| crystal | space group | system | method | remark | result |
|---|---|---|---|---|---|
| alpha-Al2O3 | R-3c | C on Al's site next to interstitial O, charge -3, atom: O with 1 C at 1.25 Å and 2 Al at 1.93 to 2.02 Å, part of the defect | PBEsol ΔSCF on r2SCAN geometries | such values missed their lab check | O 1s core-level shift relative to the perfect crystal -0.57 eV |
| non-crystalline SiO$_{2}$ with 4.1 surface OH groups per square nanometer | - | reaction O-[C5H13O2Si]* + HfCp(NMe2)3 → O-Hf(C5H5)(NMe2)2* + [C5H13O2Si]NMe2 (HfCp(NMe2)3 = (cyclopentadienyl)tris(dimethylamido)hafnium) at a full inhibitor layer of trimethoxy(propyl)silane (bound by Si(nPr)(OMe)3 + H* → SiC5H13O2* + CH4O; 2.8 per nm²), less one molecule per cell,, 1.45 nm² periodic slab model | r2SCAN+rVV10 | not checked against measurements; one patch of a glass that a learned potential made; the separated products may be too high; the slab has a lower form | overall reaction energy, separated reactants to separated products 0.07 eV |
| amorphous InGaZnO4 (cooled at 270 K/ps) | - | O atom (bonded to 1 In, 2 Ga and 1 Zn at 1.86 to 2.22 Å), defect-free, quenched sample 1 | HSE06 on r2SCAN geometries | such values missed their lab check; a learned potential made the glass | ¹⁷O C_Q -3.78 MHz |
| wurtzite AlN with Dy on 16.7% of the cation sites | - | stress-free, one quasi-random Al40Dy8N48 cell, single domain | r2SCAN | not checked against measurements | piezoelectric tensor component e$_{33}$ 1.65 C/m²; piezoelectric tensor component e$_{31}$ -0.68 C/m²; piezoelectric tensor component e$_{15}$ -0.36 C/m²; e31,f piezoelectric coefficient of a substrate-clamped film -1.32 C/m² |